- demicheleite-(Br) (BiSBr) in Pnma, neutral Br-on-S antisite, 24-atom cell: r2SCAN+D3(BJ) average outward breathing displacement of the defect's nearest neighbours 0.213 Å, maximum host-atom displacement 0.439 Å